Calculated properties

triclinic Ni2CoMoO6 (space group #2) | r2SCAN+U | mean atomic volume 10.8 A^3/atom